DFT results

## monoclinic thallium hexafluoroantimonate (TlSbF₆) (space group C2/m)
GGA-PBEsol results
remark: without LO-TO splitting
maximum zone-center phonon frequency (no LO-TO splitting): 614 1/cm

## trigonal InLaLi₂O₄ (space group P3̄m1)
r²SCAN results
remark: without LO-TO splitting
maximum zone-center phonon frequency (no LO-TO splitting): 885 1/cm